| Crystal | Space group | Theory | Result |
|---|---|---|---|
| YSc5Ni4 | P4/mmm | r2SCAN | width of hyperbolic range 0.00 eV; mean interband ε2 from 800 to 2500 nm 20 |
| C9H15F3O3 | P63 | r2SCAN+rVV10 shifted to the HSE06 gap | refractive index at long wavelengths 1.52; electronic permittivity 2.31; refractive index at 589 nm 1.53; birefringence at long wavelengths 0.001; birefringence at 589 nm 0.001; Abbe number 81 |
| CaRuPF | P4/nmm | HSE06 | theoretical band gap 0.00 eV |
| Y5IrSe4 | I4/mmm | r2SCAN | mean Bader charge (Y) 1.72 e; mean Bader charge (Ir) -2.30 e; mean Bader charge (Se) -1.57 e |
| Heusler Rh2MnGe | - | r2SCAN | reflectance (450 nm) 43 %; reflectance (550 nm) 45 %; reflectance (633 nm) 46 %; reflectance (650 nm) 47 % |
| Sr4RhGe | C2/c | r2SCAN | electrons per atom (filled shells, Rh 4d) 9.1; band centre from the Fermi level (filled shells, Rh 4d) -1.66 eV; electrons per atom (filled shells, Ge 4s) 1.8; band centre from the Fermi level (filled shells, Ge 4s) -7.66 eV; electrons per atom (filled shells, Ge 4p) 4.2; band centre from the Fermi level (filled shells, Ge 4p) -1.31 eV |
| Sc3MgRu4 | R-3m | r2SCAN | colour CIELAB (L*) 68; colour CIELAB (a*) 23; colour CIELAB (b*) -3; colour CIELAB (C*) 23 |
| KAcSnS4 | P21/m | r2SCAN+rVV10 | field gradient Vzz (Sn) -6.64 ×10²¹ V/m²; field gradient's asymmetry (Sn) 0.14 |
| Rb3Ta2BS11 | Cc | r2SCAN+rVV10 | electrons per atom (filled shells, Rb 4p) 6.0; band centre from the valence band top (filled shells, Rb 4p) -10.03 eV; electrons per atom (filled shells, Ta 5d) 3.7; electrons per atom (filled shells, B 2p) 2.3; electrons per atom (filled shells, S 3p) 4.5; band centre from the valence band top (filled shells, S 3p) -2.50 eV |
| Cs3Cr2I9 | R-3c | r2SCAN+U+rVV10 | mean Bader basin volume (Cs) 39.5 Å³; mean Bader basin volume (Cr) 11.7 Å³; mean Bader basin volume (I) 46.7 Å³ |
| Fe6CoRh | Cmmm | r2SCAN | states at the Fermi level per eV per atom of its element (Fe 3d) 0.26; states at the Fermi level per eV per atom of its element (Co 3d) 0.17; states at the Fermi level per eV per atom of its element (Rh 4d) 0.20 |
| CuAuAl2Te4 | I-4 | r2SCAN+rVV10 | electrons per atom (filled shells, Cu 3d) 9.8; band centre from the valence band top (filled shells, Cu 3d) -2.09 eV; electrons per atom (filled shells, Au 5d) 9.8; band centre from the valence band top (filled shells, Au 5d) -3.77 eV; electrons per atom (filled shells, Al 3p) 1.8; electrons per atom (filled shells, Te 5s) 1.7 |